DFT results

compound	symmetry	theory	conduction-band effective mass at 2° from the a axis [m_0]
C4H12CuN10O2	P21/c	r2SCAN+rVV10	15